Calculated properties

a-InGaZnO4, O atom (neighbours Ga at 1.87 Å (which has 4 O), Zn at 1.92 Å (3 O), Zn at 2.08 Å (4 O), Zn at 2.19 Å (5 O)), pristine, quenched model 8, 1 eV broadening, energies calibrated against the measured ZnO peak
functional: r²SCAN with a full core hole
remark: such values missed their lab check; a learned potential made the glass
leading-edge position of the O K-edge XAS at σ_abs = 0.25 Mb: 532.17 eV
center of mass of the O K-edge XAS spectrum between 528 and 548 eV: 538.68 eV
energy of the 1st of 2 peaks in the oxygen K-edge X-ray absorption spectrum: 534.3 eV
O K-edge photoabsorption peak location (no. 2 of 2): 542.1 eV